Computed values

ordered MgTe0.5S0.5 (space group Pna2_1)
functional: HSE06
calculated least direct gap: 3.68 eV
calculated band gap with spin-orbit coupling: 3.49 eV